First-principles data

C₆H₇ClCoN₂O₃ (space group P2₁/c) was studied in r2SCAN+rVV10, where its formation enthalpy equals -0.4 eV atom⁻¹.